{"formula": "Pnma BaCu2Se2(001) on F-43m AlSb(110)", "xc": "r2SCAN+rVV10", "work of interfacial separation [J/m^2]": 0.861, "minimum atom–atom distance between film and substrate [Å]": 2.42, "interface dipole barrier [eV]": 0.313}